SnSSe, sheet, at the lattice parameters of WSSe by r2SCAN (remark: doubtful) => work function 5.53 eV
CrTe2, sheet by PBEsol (remark: not the ground state) => work function 5.27 eV
VHf2Se6, sheet by WC => work function 5.53 eV
Ga2SeTe2, sheet, at the lattice parameters of Sb2SeTe2 by r2SCAN (remark: doubtful) => work function 5.69 eV
TiMoSe4, sheet, at the lattice parameters of HfTiSe4 by PBEsol => work function 5.28 eV
VS2, sheet by PW91 => work function 5.55 eV
Re2S3Se, sheet by PBEsol (remark: doubtful) => work function 4.72 eV
MoTaSe4, sheet, +3% in-plane uniaxial strain perpendicular to the shortest lattice vector by r2SCAN => work function 5.61 eV